We ran r2SCAN on tetragonal potassium strontium antimonide KSrSb (space group P4/nmm) (remark: doubtful) and found that its orientationally averaged effective hole mass (harmonic average) is 1.029 m0.
When C3H6N8 (space group P-1) (at 3 GPa) is calculated with LDA, the calculated band gap is 3.86 eV.
When Zn3CdHgSeTe4 (space group Pm) (-3% uniaxial strain along [010]) is calculated with Stillinger-Weber (force field), the total energy per atom referenced to zero strain is 4.031 meV atom⁻¹ and the uniaxial stress σ (positive in tension) is -1.474 GPa.
We ran PET-OMAD-S (machine-learned potential) on LiAlC (space group P63/mmc) and found that its C44 is 41.18 GPa, its ν_VRH is 0.237, its longitudinal acoustic velocity (polycrystalline average) is 7.970 km s⁻¹, its polycrystalline shear wave velocity is 4.676 km s⁻¹ and its θD from elastic constants is 678.0 K.